Simulation summary

the gas-phase reaction Mn(EtCp)2 → Mn(EtCp) + EtCp by a collision-limit estimate on PBE0-D3(BJ) (remark: not checked against measurements; the functionals disagree widely; a ground state's spin is unsure) => log10(k∞,max/s⁻¹) at 200 °C -5.4, log10(k∞,max/s⁻¹) at 300 °C -0.6, log10(k∞,max/s⁻¹) at 400 °C 2.8
gas-phase reaction ZnCl(NHMe) → ZnCl + NHMe by a collision-limit estimate on r²SCAN-D4//PBE0-D3(BJ) (remark: not checked against measurements) => log10(k∞,max/s⁻¹) at 200 °C -13.5, log10(k∞,max/s⁻¹) at 300 °C -8.0, log10(k∞,max/s⁻¹) at 400 °C -4.2
gas-phase reaction AsMe2 → AsMe + Me by a collision-limit estimate on ωB97M(2)//PBE0-D3(BJ) (remark: not checked against measurements) => log10(k∞,max/s⁻¹) at 200 °C -10.7, log10(k∞,max/s⁻¹) at 300 °C -5.8, log10(k∞,max/s⁻¹) at 400 °C -2.4
the gas-phase reaction BH3(NHMe2) → BH3 + HNMe2 by a collision-limit estimate on ωB97M-V//PBE0-D3(BJ) (remark: not checked against measurements) => log10(k∞,max/s⁻¹) at 200 °C 1.4, log10(k∞,max/s⁻¹) at 300 °C 4.3, log10(k∞,max/s⁻¹) at 400 °C 6.3
the gas-phase reaction BCl3(SMe2) → BCl3 + Me2S by a collision-limit estimate on CCSD(T)//PBE0-D3(BJ) (remark: not checked against measurements; at the collision or kT/h limit) => log10(k∞,max/s⁻¹) at 400 °C 13.1
gas-phase reaction Hf(CH2Ph)(NMe2)3 → Hf(NMe2)3 + CH2Ph by a collision-limit estimate on ωB97M(2)//PBE0-D3(BJ) (remark: not checked against measurements) => log10(k∞,max/s⁻¹) at 200 °C -14.3, log10(k∞,max/s⁻¹) at 300 °C -8.2, log10(k∞,max/s⁻¹) at 400 °C -4.0
the gas-phase reaction GaH3(NHMe2) → GaH3 + HNMe2 by a collision-limit estimate on ωB97M(2)//PBE0-D3(BJ) (remark: not checked against measurements) => log10(k∞,max/s⁻¹) at 200 °C 5.5, log10(k∞,max/s⁻¹) at 300 °C 7.5, log10(k∞,max/s⁻¹) at 400 °C 8.9
gas-phase reaction AlCl2Br → AlCl2 + Br by a collision-limit estimate on ωB97M(2)//PBE0-D3(BJ) (remark: not checked against measurements) => log10(k∞,max/s⁻¹) at 200 °C -28.9, log10(k∞,max/s⁻¹) at 300 °C -21.0, log10(k∞,max/s⁻¹) at 400 °C -15.4
gas-phase reaction MgCl(OSiMe3) → MgCl + OSiMe3 by a collision-limit estimate on r²SCAN-D4//PBE0-D3(BJ) (remark: not checked against measurements) => log10(k∞,max/s⁻¹) at 200 °C -31.3, log10(k∞,max/s⁻¹) at 300 °C -22.6, log10(k∞,max/s⁻¹) at 400 °C -16.5
the gas-phase reaction Ta(NtBu)(OEt)3 → Ta(NtBu)(OEt)2 + OEt by a collision-limit estimate on r²SCAN-D4//PBE0-D3(BJ) (remark: not checked against measurements) => log10(k∞,max/s⁻¹) at 200 °C -28.7, log10(k∞,max/s⁻¹) at 300 °C -19.9, log10(k∞,max/s⁻¹) at 400 °C -13.7
gas-phase reaction Si(CF3)Cl3 → SiCl3 + CF3 by a collision-limit estimate on PBE0-D3(BJ) (remark: not checked against measurements) => log10(k∞,max/s⁻¹) at 200 °C -16.4, log10(k∞,max/s⁻¹) at 300 °C -10.1, log10(k∞,max/s⁻¹) at 400 °C -5.7
the gas-phase reaction SnBr3 → SnBr2 + Br by a collision-limit estimate on r²SCAN-D4//PBE0-D3(BJ) (remark: not checked against measurements) => log10(k∞,max/s⁻¹) at 200 °C -1.3, log10(k∞,max/s⁻¹) at 300 °C 1.8, log10(k∞,max/s⁻¹) at 400 °C 4.0